ωB97X-D3(BJ) gives the gas-phase ligand-exchange TS for SnCl2 + BBr3 → SnBrCl + BBr2Cl (singlet channel, step 1 out of 2) a r_Sn–Cl (bond cleaved in the reaction) of 2.43 angstrom, a tin-chlorine bond order from Mayer analysis for the bond that the reaction breaks of 0.79, a r_B–Br (bond cleaved in the reaction) of 1.95 angstrom, a boron-bromine bond order from Mayer analysis for the bond that the reaction breaks of 1.14, a Sn–Br separation for the bond created by the reaction of 2.95 angstrom and a Mayer bond order of the Sn–Br bond formed in the reaction of 0.31.